Calculated properties

formula	case	theory	remark	mean O 1s binding energy shift in the initial-state approximation, relative to the same atoms without the defect [eV]
amorphous In-Zn mixed oxide with a molar In-to-Zn ratio of 1:3	12 non-hydroxyl O atoms (those within 4 Å of the defect) at interstitial H (charge +1; as a hydroxyl; nearest metals Zn at 2.4 Å, Zn at 2.4 Å, Zn at 2.5 Å, Zn at 2.5 Å and In at 3.0 Å)	DFT-r2SCAN	not checked against measurements; a learned potential made the glass; includes a lasting rearrangement of the glass; without the cell's charged background, about 0.2 eV higher per unit of positive charge	-0.02
amorphous In-Ga-Zn-O (In:Ga:Zn = 1:2:1)	10 non-hydroxyl O atoms (those within 4 Å of the defect) at interstitial H (charge +1; as a hydroxyl; nearest metals Ga at 2.3 Å, Ga at 2.4 Å, In at 2.8 Å, Ga at 2.9 Å and In at 3.0 Å)	DFT-r2SCAN	not checked against measurements; a learned potential made the glass; includes a lasting rearrangement of the glass; without the cell's charged background, about 0.2 eV higher per unit of positive charge	0.16
amorphous In-Ga-Zn-O (In:Ga:Zn = 3:2:1)	16 O atoms (those within 4 Å of the defect) at an O vacancy holding one H (charge -1; as H on metal; the missing O was bonded to 3 In; nearest metals In at 1.9 Å, In at 2.0 Å, In at 2.4 Å, In at 3.0 Å and Ga at 3.5 Å)	DFT-r2SCAN	not checked against measurements; a learned potential made the glass; metals trap two of the electrons, and in HSE06 such forms are almost never as stable as charge +1; without the cell's charged background, about 0.2 eV higher per unit of positive charge	-0.09
amorphous In-Ga-Zn-O (In:Ga:Zn = 1:1:2)	13 non-hydroxyl O atoms (those within 4 Å of the defect) at interstitial H (charge -1; as a hydroxyl; nearest metals Zn at 2.5 Å, Zn at 2.6 Å, Ga at 2.7 Å, In at 2.9 Å and Zn at 3.0 Å)	DFT-r2SCAN	not checked against measurements; a learned potential made the glass; metals trap two of the electrons, and in HSE06 such forms are almost never as stable as charge +1; includes a lasting rearrangement of the glass; without the cell's charged background, about 0.2 eV higher per unit of positive charge	0.08
amorphous Ga-Zn oxide (Ga:Zn = 2:1)	11 non-hydroxyl O atoms (those within 4 Å of the defect) at interstitial H (charge +1; as a hydroxyl; nearest metals Ga at 2.4 Å, Zn at 2.5 Å, Zn at 2.6 Å, Ga at 2.7 Å and Ga at 3.0 Å)	DFT-r2SCAN	not checked against measurements; a learned potential made the glass; includes a lasting rearrangement of the glass; without the cell's charged background, about 0.2 eV higher per unit of positive charge	-0.05
amorphous InGaZnO4 of low density (5.53 g/cm³)	17 O atoms (those within 4 Å of the defect) at an O vacancy with one H 2.7 Å away (charge -1; as H on metal; the missing O was bonded to 2 In and 1 Zn; the metals nearest to the vacant site are Zn at 1.7 Å, In at 1.7 Å, In at 2.3 Å, Zn at 3.2 Å and In at 3.3 Å)	DFT-r2SCAN	not checked against measurements; a learned potential made the glass; metals trap two of the electrons, and in HSE06 such forms are almost never as stable as charge +1; without the cell's charged background, about 0.2 eV higher per unit of positive charge	-0.19
amorphous In-Zn mixed oxide with a molar In-to-Zn ratio of 1:2	12 O atoms (those within 4 Å of the defect) at an O vacancy (charge +2; the missing O was bonded to 2 In and 2 Zn; nearest metals In at 2.4 Å, In at 2.4 Å, Zn at 2.5 Å, Zn at 2.5 Å and Zn at 2.8 Å)	DFT-r2SCAN	not checked against measurements; a learned potential made the glass; includes a lasting rearrangement of the glass; without the cell's charged background, about 0.2 eV higher per unit of positive charge	0.12
amorphous In-Zn oxide (In:Zn = 1:5)	13 non-hydroxyl O atoms (those within 4 Å of the defect) at two interstitial H from a split H2 (charge 0; as one H on metal and a hydroxyl; the metals nearest to either H are Zn at 1.7 Å, Zn at 1.7 Å, Zn at 2.3 Å, Zn at 2.4 Å and Zn at 2.6 Å)	DFT-r2SCAN	not checked against measurements; a learned potential made the glass	0.00